First-principles data

We ran r2SCAN+rVV10 on a single Ru adatom on Cu(100) under 1.5% of biaxial tension and found that its minimum adatom–Cu distance at the TS of the lowest-barrier hop is 2.35 angstrom, its adatom z coordinate at the saddle point of the easiest hop, with the clean surface's topmost atom at z = 0 is 1.74 angstrom, its QTAIM (Bader) charge at the saddle point of the lowest-barrier hop is 0.07 e and its Hirshfeld spin moment (absolute value) of the diffusing adatom at the top of the lowest hopping barrier is 2.60 Bohr magnetons.